Relaxed structures from a DFT study of an ordered alloy with Be on 1 of 16 Si sites in Si (Fd-3m); neutral Si15Be cell of symmetry F-43m, in shear on (111) along [11-2]

They can include metastable forms, forms that only their symmetry keeps from distorting, and reference structures, such as a clean host or a free molecule. Many lattices were held, and may come from another functional.

The crystal with its guest (Si15Be), relaxed in r2SCAN with the lattice free:
{"group": "R3m", "cell": {"a": 7.643, "c": 18.72}, "sites": [["Be", "3a", 0, 0, 0.0001], ["Si", "3a", 0, 0, 0.1205], ["Si", "3a", 0, 0, 0.5], ["Si", "3a", 0, 0, 0.6253], ["Si", "9b", 0.0026, 0.5013, 0.9993], ["Si", "9b", 0.012, 0.506, 0.6265], ["Si", "9b", 0.1671, 0.3342, 0.4582], ["Si", "9b", 0.168, 0.3359, 0.834]]}
